Q: What does r2SCAN give for polar orthorhombic (Pca21) ZrO<sub>2</sub> with Y on 6.25% of the cation sites and compensating vacancies on 1.56% of the O sites ((001) epitaxial film, biaxial strain of -3%, alloy modelled by one Zr<sub>30</sub>Y<sub>2</sub>O<sub>63</sub> SQS, spatially uniform switching by oxygen transit through the metal planes, via Pbcm) (remark: the same calculation in r2SCAN+rVV10 missed its lab check; real films switch at far lower fields)?
A: The intrinsic coercive field from the maximum slope of the switching path, forward is 16.2 MV/cm and the intrinsic coercive field from the maximum slope of the switching path, backward is 15.1 MV/cm.

Task: estimate the PBEsol ΔSCF on r²SCAN geometries result for the Zr<sub>Hf</sub>–O<sub>i</sub> complex in monoclinic hafnium(IV) oxide (P2<sub>1</sub>/c) (charge 0, on the O site with 3 Hf at 2.04 to 2.14 Å, atom: Zr with 8 O at 2.08 to 2.31 Å, part of the defect) (remark: such values missed their lab check, which had only other elements).
Answer: Zr 3d core-level shift with respect to Zr_Hf in the 0 charge state 0.21 eV

Task: estimate the rev-vdW-DF2 result for substitutional Ga at the W site 5.1 Å below the Si-terminated (112) surface of tetragonal WSi<sub>2</sub> (remark: this method missed its lab check on pure metals).
Answer: formation energy of substitutional Ga at the W site relative to GaH<sub>3</sub>(g) − 3/2 H<sub>2</sub>(g) and W(s) 1.66 eV

Q: What does RPBE + transition-state theory with a kT/h prefactor give for an O vacancy in the interface region of SiO<sub>2</sub> on Si(001), model 2 (1.4 Å into the Si from interface 1, total charge 0, reaction: Si-Si + HF → Si-F + H-Si) (remark: one path at one site in one model; may include a change elsewhere in the stack; not checked against measurements)?
A: The log10 of the ZPE-corrected forward rate constant in s⁻¹ at 125 °C is -2.2, the log10 of the ZPE-corrected forward rate constant in s⁻¹ at 400 °C is 4.2, the decadic logarithm of the ZPVE-corrected rate constant of the reverse reaction in s⁻¹ at 125 °C is -6.1 and the decadic logarithm of the ZPVE-corrected rate constant of the reverse reaction in s⁻¹ at 400 °C is 1.9.